Task: estimate the PET-OMAD-S (machine-learned potential) result for In4GaAlSb6 [P3m1] (remark: without LO-TO splitting).
Answer: maximum zone-center phonon frequency (no LO-TO splitting) 299 cm-1

Task: estimate the PBE result for ZrTi3O8 [C222] (+0.5% uniaxial strain along [010]).
Answer: volume per atom 12.4 Å3/atom